First-principles data

compound, symmetry, system, functional, median vg of heat-carrying phonons along the direction of lowest κ [km/s], median τ of heat-carrying phonons along the direction of lowest κ [ps]
Sr4BiSbO, I4mm, at 300 K, r2SCAN+rVV10, 1.7, 31